Computed values

We ran r²SCAN+rVV10 on atomic N adsorbed on TiN(111), with a full layer of F in the places of the next N (θ = 1.08 nm⁻²) (remark: an idealized termination; a bond of the surface opens) and found that its total Bader charge summed over the adsorbate atoms, net of nuclear charge is -1.45 e, its Δφ upon adsorption is 0.14 eV and its magnitude of the net Hirshfeld spin moment on the adsorbate is 0.00 μB. We ran DFT (r2SCAN) on a Zn atom (bonded to 4 O; 3.47 Å from the defect) at an O vacancy (charge 0; the missing O was bonded to 2 In and 1 Zn; nearest metals Zn at 1.2 Å, In at 1.9 Å, In at 2.1 Å, Zn at 3.2 Å and Zn at 3.4 Å) in amorphous In-Zn oxide (In:Zn = 1:3) (remark: not checked against measurements; a learned potential made the glass; with the core hole its sign may differ) and found that its initial-state zinc 1s core-electron binding energy minus its mean value in the film without defects is -0.12 eV and its initial-state Zn 1s core-level binding energy shift relative to the same atom in the defect-free structure is -0.06 eV. We ran r²SCAN+rVV10 on the reaction Si-O + HCl → Si-Cl + H-O of one molecule with one Si-O bond in amorphous La2Si2O7 (at one 1.63 Å bond picked for a low product, with the attacked Si bonded to 4 O, and the leaving O to 1 Si and 3 La at angles of 86°, 89° and 155° to the bond, in the product) (remark: a learned potential made the glass; other bonds change too; the molecule falls apart with no barrier) and found that its net atomic charge on the attacked Si (Bader) is 3.16 e, its net Bader charge on the departing O is -1.32 e, its Bader effective charge of the Cl atom originating from the molecule is -0.79 e and its AIM charge on the hydrogen atom being transferred is 0.59 e. When the band of the Hf-N stretch of N bonded to two C and Hf (mixed with the skeletal bend at N bonded to two C and Hf; rock of CH3 bonded to N; 2 modes per cell) at the reacting site after the step Ge-O-H* + Hf(NMe2)4 → Ge-O-Hf(NMe2)3* + HNMe2 (earlier: GeCl4 binds at O-H and loses Cl as HCl, then H2O replaces the grafted group's Cl with OH, releasing HCl (three times)) on α-cristobalite SiO2(101) with 4.9 single silanols per nm² (1.6 nm² cell) is calculated with r²SCAN+rVV10 (remark: such values missed their lab check in r2SCAN+rVV10; the product may have lower forms), the intensity-weighted band centre (harmonic) is 525 cm^-1 and the harmonic frequency with H replaced by D is 461 cm^-1. We ran DFT (r2SCAN) on a Ga atom (bonded to 5 O; 2.80 Å from the defect) at interstitial H (charge -1; as a hydroxyl; nearest metals Ga at 2.4 Å, Ga at 2.5 Å, Ga at 2.7 Å, Ga at 2.8 Å and In at 3.2 Å) in amorphous indium gallium oxide with an atomic In:Ga ratio of 1:2 (remark: not checked against measurements; a learned potential made the glass; it may ionize in a larger cell; metals trap two of the electrons, and in HSE06 such forms are almost never as stable as charge +1; without the cell's charged background, about 0.2 eV higher per unit of positive charge; with the core hole its sign may differ) and found that its initial-state gallium 1s core-electron binding energy minus its mean value in the film without defects is -0.03 eV and its initial-state Ga 1s core-level binding energy shift relative to the same atom in the defect-free structure is 0.13 eV. When a Zn atom (bonded to 4 O; 2.43 Å from the defect) at interstitial H (charge -1; as a hydroxyl; nearest metals Zn at 2.4 Å, Ga at 2.4 Å, In at 2.7 Å, Zn at 2.8 Å and Zn at 2.8 Å) in non-crystalline In–Ga–Zn oxide with [In]:[Ga]:[Zn] = 1:3:2 is calculated with DFT (r2SCAN) (remark: not checked against measurements; a learned potential made the glass; metals trap two of the electrons, and in HSE06 such forms are almost never as stable as charge +1; without the cell's charged background, about 0.2 eV higher per unit of positive charge; with the core hole its sign may differ), the initial-state zinc 1s core-electron binding energy minus its mean value in the film without defects is 0.31 eV and the initial-state Zn 1s core-level binding energy shift relative to the same atom in the defect-free structure is 0.12 eV. We ran ωB97M-V//ωB97X-D3(BJ) on the gas-phase reaction CoCp(CO)2 + Si(OCH3)(OSiH3)3 → Co(CH3O)(CO)2 + Si(OSiH3)3(cyclo[CHCHCHCHCH]) (second reactant: a molecular model of a methoxy group; surface modeled: silica) (remark: not checked against measurements) and found that its ΔrH(298 K) is 218.7 kJ/mol, its Gibbs free energy of the products relative to the reactants at 100 °C and 1 bar is 208.5 kJ/mol, its Gibbs free energy of the products relative to the reactants at 200 °C and 1 bar is 205.5 kJ/mol, its Gibbs free energy of the products relative to the reactants at 300 °C and 1 bar is 202.5 kJ/mol and its Gibbs free energy of the products relative to the reactants at 400 °C and 1 bar is 199.3 kJ/mol. When B substituting for V in an off-center position in VSi2 (vanadium disilicide) (P6222, #180) is calculated with RPBE (remark: not checked against measurements; only metastable, as the same atoms are lower as a pair), the ΔEf relative to the most stable B site (Si-rich limit set by E_f = 0 for a native defect) is 0.80 eV. We ran DFT (r2SCAN) on ZnO (P63mc) with Ge on 2.78% of the Zn sites (1.2×10²¹ cm⁻³) (periodic array of neutral dopants, at the undoped r2SCAN lattice, site symmetry 3m, no spin-orbit coupling) (remark: the same calculation in HSE06 missed its lab check; another form is close in energy, and other methods may prefer it) and found that its optical effective mass of electrons m*_opt is 0.574 mₑ and its intraband plasma frequency is 2.38 eV. When the product-side complex in the gas-phase protolytic ligand exchange HfH2Cl2 + H2 → HfH3Cl + HCl (spin multiplicity 1) is calculated with ωB97X-D3(BJ), the r_H–Cl (bond formed during the reaction) is 1.29 angstrom and the Mayer bond order of the new H–Cl bond made by the reaction is 0.95. We ran HSE06 ΔSCF on r²SCAN+rVV10 geometries on a surface Al atom (bonded to 3 N and F; 1.8 Å below the adsorbate-free surface's top heavy atom; one of 3 alike) beside reacted SiMe3Cl (split into C3H9Si (on F) and Cl (on Al)) on partially F-terminated AlN(0001) (three F to every four top Al atoms) (θ = 1.00 nm⁻²) (remark: its lab check passed, but had no case like this; the slab has an unscreened polarization field; the slab's own field lowers the top's lines by roughly 0.55 eV against the substrate's; other products may be lower) and found that its aluminum 2p3/2 core-electron binding energy shift (ΔCEBE) from the same level in the substrate is 0.97 eV. We ran rev-vdW-DF2 on the elementary step CHCHCCHCHCO* + * → CHCHCCHCH* + CO* on Rh(100) and found that its C···C distance in the TS, breaking bond is 1.72 angstrom, its imaginary frequency of the transition state (magnitude, rigid slab) is 341 cm^-1, its net Bader charge of the adsorbate at the transition state is -0.64 e and its zero-point vibrational energy correction to the forward reaction barrier is -0.04 eV. We ran r²SCAN+rVV10 on ZrO2, tetragonal, S.G. P42/nmc, cation sites 6.25% Ba and 12.5% Ta (no applied stress, one SQS realization with cell contents Zr26Ta4Ba2O64) (remark: the tetragonal cell is distorted, and is tetragonal only on average) and found that its mass per unit volume is 6.581 g cm⁻³ and its effective polar optical phonon frequency is 265 cm^-1. We ran r²SCAN ΔSCF on r²SCAN+rVV10 geometries on an O atom (bonded to C, and to 2 Hf of the surface) of intact adsorbed Mo(CO)6 on clean monoclinic HfO2(001) surface (θ = 0.95 nm⁻²) (remark: its lab check passed, but had no case like this; the surface is metastable, as it has a lower form; a bond of the surface opens) and found that its O 1s BE (vs. E_vac of the adsorbate-free surface, one-point calibration to experiment) is 537.32 eV, its oxygen 1s core-electron binding energy shift (ΔCEBE) from the same level in the substrate is 1.27 eV, its O 1s XPS shift due to initial-state effects, measured from the substrate's own peak is 1.00 eV and its ΔBE_final(O 1s) vs. substrate peak is 0.27 eV. When the formation of SiCl3* and H* from SiHCl3* on the Co/Si-terminated CoSi(100) slab with Cl preadsorbed at an areal density of 8.5 nm⁻² (surface cell area 1.17 nm²) is calculated with RPBE//rev-vdW-DF2 (remark: the surface itself rearranges; the layer rearranges into a higher form than its reference, and a lower one may exist; the reactant is unbound in this method, so this means little), the energy barrier for the surface reaction from the adsorbed initial state is 3.58 eV. When an ordered monolayer of the amine C8H19N (R-NH2 → RNH2*, R = octyl) on bare tetragonal SrTiO3(001), SrO-ended (3.3 molecules per nm², 1 per cell) is calculated with BEEF-vdW on rev-vdW-DF2 geometries (remark: this kind of calculation missed its lab check; such changes were mostly too negative), the work function change upon coating (vacuum level shift, no band bending) is 0.20 eV. We ran LAK ΔSCF on r²SCAN geometries on a Zn atom (neighbours O at 1.88, 1.92, 1.99 and 2.04 Å; nearest metal Zn at 2.94 Å; 2.89 Å from the defect) at an O vacancy (charge +2; the missing O was bonded to 1 Ga and 3 Zn; nearest metals Zn at 2.5 Å, Zn at 2.7 Å, Zn at 2.8 Å, Zn at 2.9 Å and Ga at 3.0 Å) in amorphous gallium zinc oxide with an atomic Ga:Zn ratio of 1:2 (remark: not checked against measurements; a learned potential made the glass; includes a lasting rearrangement of the glass; without the cell's charged background, about 0.2 eV higher per unit of positive charge) and found that its Zn 2p core-level binding energy shift relative to the Zn average in the defect-free film is -1.04 eV. When a layer of atomic F on the Mo(111) surface (9.7 F atoms/nm²) is calculated with r²SCAN+rVV10 on rescaled rev-vdW-DF2 geometries (remark: the same calculation in rev-vdW-DF2 missed its lab check on pure metals), the ⟨E_ads⟩ per F, reference HF(g) − ½ H2(g), negative if exothermic is -1.55 eV. We ran DFT (LDA) on orthorhombic Pca2_1 ZrO2 with Al and Si on 6.25% and 3.12% of the cation sites and compensating V_O on 1.56% of the O sites (no applied stress, one quasirandom Zr29Al2SiO63 supercell, lowest-energy route found for polarity inversion of 32 f.u., path unconstrained) (remark: not checked against measurements; the polar phase is strongly distorted) and found that its energy barrier for polarization reversal is 70.3 meV per formula unit. When the reaction Al(Me-amd)(C2H5)* → Al(Me-amd)* + C2H5* on Al/Cu-terminated η2-CuAl(001) (axes b < c < a) (Me-amd: N,N'-dimethylacetamidinate) is calculated with rev-vdW-DF2 (remark: this method puts whole depositions too far uphill), the reaction energy E_rxn, non-interacting separate adsorbates is 0.64 eV. When Y interstitial in hydrogenated amorphous silicon (a-Si:H, 10 at.% H) (q = +1, mean over supercells) is calculated with PBEsol on r²SCAN geometries (remark: not checked against measurements; a learned potential made the glass; a saddle is unconfirmed; the glass settles at the lowest site, which raises the barrier), the energy barrier to migrate 10 Å from the most stable site is 1.85 eV. We ran harmonic transition-state theory on r²SCAN+rVV10//rev-vdW-DF2 on the elementary step N2H4* → NH2NH* + H* on Ir(111) precovered with 1.9 cyclopentadienyl groups per nm² (surface cell area 1.61 nm²) (remark: the same calculation in rev-vdW-DF2 missed its lab check on clean surfaces' barriers; the layer has a lower arrangement that the search missed) and found that its log10 of the forward rate coefficient in s⁻¹ at 200 °C is 5.2, its log10 of the forward rate coefficient in s⁻¹ at 300 °C is 6.3, its log10 of the forward rate coefficient in s⁻¹ at 400 °C is 7.2 and its log10 kb (s⁻¹ per site, unit coverages) at 300 °C is 3.5. We ran PBEsol on HSE06 geometries on an O interstitial next to substitutional La on the Al site in α-alumina (charge +2, spin 1, about C1 symmetry, nucleus: O with 4 Al at 1.86 to 2.02 Å, 4.81 Å from the atom with the most spin) and found that its isotropic part of the ¹⁷O hyperfine tensor is -7.65 MHz, its anisotropic ¹⁷O hyperfine coupling constant b (A∥ = a + 2b) is -10.0 MHz, its oxygen-17 quadrupole coupling constant (QCC) is 1.20 MHz and its atomic spin population (Voronoi partitioning) is 0.122 electrons. When O-site vacancy in 2:1 Sn:Zn amorphous oxide (cation atomic ratio) (EF − E_CBM = 0, Δμ = 0 with respect to ½O2) is calculated with HISS (remark: a learned potential made the glass; not checked against measurements), the standard deviation of the formation energy over sites, charge state +2 is 0.73 eV.